Simulation summary

AlB2-type YB2 (P6/mmm) by PBEsol -> density 5.171 g/cm³, mean distance to the nearest neighbour 2.156 Å, lattice constant a 3.275 Å, lattice constant c 3.822 Å, mean distance from the Y site to its 12 nearest neighbours 2.688 Å [experiment: density = 5.05 g/cm³ (AlB2 type, calculated from the unit cell), a = 3.29, c = 3.835 Å (AlB2 type)]
Tl (P63/mmc) by r2SCAN (remark: doubtful) -> density 11.22 g/cm³ [experiment: density = 11.85 g/cm³ (α, hexagonal, 293 K)]
Y4SeS3 (Pm-3m) by PBEsol -> density 5.245 g/cm³, mean distance to the nearest neighbour 2.759 Å, lattice constant a 5.518 Å, mean distance from S to its 6 nearest neighbours 2.759 Å, mean distance from Se to its 6 nearest neighbours 2.759 Å
Mg$_{3}$ZnO$_{4}$ (Pm-3m, #221) by PBEsol -> density 4.444 g/cm³, mean distance to the nearest neighbour 2.114 Å, lattice constant a 4.228 Å, mean distance from Mg to its 6 nearest neighbours 2.114 Å, mean distance from Zn to its 6 nearest neighbours 2.114 Å